First-principles data

MACE-MPA-0 (machine-learned potential) gives SnSiO₄ [C2/m] (+2% biaxial strain in the (100) plane, other dimensions held) a strain energy per atom of 4.010 meV per atom and an average in-plane stress (tensile positive) of 1.510 GPa.

PBE+D3 predicts that Ge₃Si₃N₈ [P6̄] (-1% biaxial strain in the (0001) plane) has a strain energy per atom of 3.257 meV per atom and an average in-plane stress (tensile positive) of -4.558 GPa.

PBE predicts that MoHfTi₂C₄ [P2/m] (+3.6% uniaxial strain along [001], other dimensions held) (remark: doubtful) has a strain energy per atom of 21.38 meV per atom.

Tersoff (force field) predicts that 4H-germanium (-3% biaxial strain in the (10-10) plane) has a strain energy per atom of 23.76 meV per atom and an average in-plane stress (tensile positive) of -5.856 GPa.

GFN1-xTB (tight binding) predicts that B₂NP [R3m] (-2.4% biaxial strain in the (0001) plane, other dimensions held) has a strain energy per atom of 17.50 meV per atom and an average in-plane stress (tensile positive) of -13.88 GPa.

BLYP predicts that sodium molybdate [Fd3̄m] (+2% biaxial strain in the (001) plane) has a strain energy per atom of 3.297 meV per atom and an average in-plane stress (tensile positive) of 1.753 GPa.

PBE gives zinc-blende CuCl [F-43m] (+4.5% uniaxial strain along [110]) a strain energy per atom of 4.085 meV per atom and a uniaxial stress (tension positive) of 1.611 GPa.

r2SCAN predicts that SiGe [R3m] (-0.5% biaxial strain in the (0001) plane) has a strain energy per atom of 0.696 meV per atom and an average in-plane stress (tensile positive) of -1.055 GPa.

SevenNet-l3i5 (machine-learned potential) gives NiCo₃Si₈ [Pmmm] (+3% uniaxial strain along [001]) a strain energy per atom of 4.414 meV per atom and a uniaxial stress (tension positive) of 3.849 GPa.

LDA predicts that lead(II) oxide [Pmn2₁] (+1.6% biaxial strain in the (010) plane) (remark: doubtful) has a strain energy per atom of 4.375 meV per atom and an average in-plane stress (tensile positive) of 2.376 GPa.

PBEsol predicts that Mg₂AsI [R3m] (+3% uniaxial strain along [11-20], other dimensions held) has a strain energy per atom of 4.697 meV per atom and a uniaxial stress (tension positive) of 1.595 GPa.

PET-MAD-S 1.6 (machine-learned potential) gives InScN₂ [R3̄m] (-1.5% uniaxial strain along [0001]) a strain energy per atom of 2.722 meV per atom and a uniaxial stress (tension positive) of -4.969 GPa.

PBEsol gives Ge9Si [R3m] (-1.2% biaxial strain in the (0001) plane) a strain energy per atom of 3.479 meV per atom and an average in-plane stress (tensile positive) of -2.140 GPa.

PBEsol predicts that zinc silicon nitride [R3m] (+1.6% biaxial strain in the (0001) plane) has a strain energy per atom of 6.244 meV per atom and an average in-plane stress (tensile positive) of 6.036 GPa.

PBE predicts that SnSi2O6 [C2] (+2.4% biaxial strain in the (010) plane, other dimensions held) has a strain energy per atom of 4.200 meV per atom and an average in-plane stress (tensile positive) of 2.031 GPa.

PET-OMAD-S (machine-learned potential) gives Ga₃In₅Te₈ [C2] (+1.6% biaxial strain in the (100) plane, other dimensions held) a strain energy per atom of 2.838 meV per atom and an average in-plane stress (tensile positive) of 0.913 GPa.

MACE-MPA-0 (machine-learned potential) predicts that NiPtSi₂ [Pmn2₁] (+1.5% uniaxial strain along [010]) has a strain energy per atom of 1.427 meV per atom and a uniaxial stress (tension positive) of 2.170 GPa.

SevenNet-l3i5 (machine-learned potential) predicts that Ni₂SeS [P6̄m2] (+2% uniaxial strain along [1-100]) has a strain energy per atom of -0.064 meV per atom and a uniaxial stress (tension positive) of -0.177 GPa.

PBEsol predicts that GaAlIn₄As₄Sb₂ [P3m1] (-2.4% uniaxial strain along [1-100], other dimensions held) has a strain energy per atom of 4.809 meV per atom and a uniaxial stress (tension positive) of -2.333 GPa.

r2SCAN gives Re₄Y₂SiGeC₂ [Amm2] (-3.6% biaxial strain in the (001) plane) a strain energy per atom of 43.95 meV per atom and an average in-plane stress (tensile positive) of -12.45 GPa.

LDA (VWN) gives hexagonal gadolinium oxide (-1% biaxial strain in the (0001) plane) (remark: doubtful: it includes the strain energy of another functional's geometry) a strain energy per atom of -2.110 meV per atom.

PBE gives Sc₄YN₅ [Immm] (+3% biaxial strain in the (001) plane) a strain energy per atom of 27.11 meV per atom and an average in-plane stress (tensile positive) of 11.71 GPa.

GFN1-xTB (tight binding) predicts that Si₅Ge₃Sn₂ [R3m] (-0.75% biaxial strain in the (0001) plane) has a strain energy per atom of 1.364 meV per atom and an average in-plane stress (tensile positive) of -1.054 GPa.

MACE-MPA-0 (machine-learned potential) predicts that Al₂GaInO₆ [R3] (-1.2% biaxial strain in the (0001) plane) has a strain energy per atom of 3.914 meV per atom and an average in-plane stress (tensile positive) of -5.359 GPa.